Calculated properties

Q: What does DFT (LDA) give for ordered Sn$_{0.5}$Si$_{0.5}$Ge$_{2}$N$_{4}$ in Pm?
A: The energy of formation is -0.50 eV/atom.